Calculated properties

formula; symmetry; method; remark; energy of mixing from Pb and Ag in the Fm-3m structure [meV/atom]
AgPb; P4/mmm; PET-OMAD-S (machine-learned potential); doubtful: the cell and its end members may not have kept one structure; 118.2